{"compound": "C10H15ClCuN2O2S", "space_group": "P-1", "method": "r²SCAN+rVV10", "number of 2p electrons per carbon atom in filled states": 2.8, "VBM-referenced center of mass of the occupied C 2p partial DOS [eV]": -5.89, "number of 2p electrons per oxygen atom in filled states": 4.6, "VBM-referenced center of mass of the occupied O 2p partial DOS [eV]": -4.06, "number of 3p electrons per sulfur atom in filled states": 3.8, "VBM-referenced center of mass of the occupied S 3p partial DOS [eV]": -3.89}